Simulation summary

| compound | space group | method | formation energy per atom [eV atom⁻¹] |
|---|---|---|---|
| Al2 Na2 O1 Se3 | C2, #5 | PBEsol | -1.38 |